First-principles data

C10H4N2S2 in P21/c, monoclinic by r²SCAN+D3(BJ) -> hole conductivity effective mass (directional harmonic mean) 2.758 m_e
Li2TlCl5 in I4mm, tetragonal by PBEsol (remark: doubtful) -> hole conductivity effective mass (directional harmonic mean) 1.271 m_e